DFT results

With DD-PBE0 on HSE06 geometries, we obtain for a Si–O defect pair (SiAs–OAs) in cubic GaAs (charge -1, spin 1/2, about C1 symmetry, nucleus: As with 4 Ga at 2.44 to 2.46 Å, 2.46 Å from the atom with the most spin) (remark: this charge is never the stable one) an eQV_zz/h at the ⁷⁵As nucleus of -30.6 MHz and a N↑ − N↓ in the atom's Voronoi cell of 0.052 electrons.